DFT results

hafnium(IV) oxide (space group Pca2₁, No. 29), Zr replacing Hf adjacent to interstitial O, charge +1, spin 1/2, about C1 symmetry, nucleus: O with 3 Hf at 2.06 to 2.15 Å, 2.54 Å from the atom with the most spin by r2SCAN on HSE06 geometries (remark: this charge is never the stable one; the electron may be partly the host's own) → eQV_zz/h at the ¹⁷O nucleus 2.37 MHz, net spin within the atom's Voronoi cell 0.047 electrons